Within BEEF-vdW, Sc4SSeTe4 (space group Pm, #6) is found to have a ΔEf of -1.36 eV atom⁻¹.